Calculated properties

According to r²SCAN, rosiaite-type calcium metaantimonate (temperature: 300, carriers: electrons, doping: 19) has a thermoelectric power factor (PF) anisotropy ratio, best/worst axis, with electron doping optimised for the best axis (AMSET, T = 300 K) of 1.5, a ZT at optimal n-type doping (T = 300 K, assumed κL) of 0.09, an electron DP constant of 5.9 eV, an ε∞ (AMSET input) of 3.4, an ε_static as supplied to AMSET of 9.0 and an effective phonon energy for polar optical scattering of 59 meV.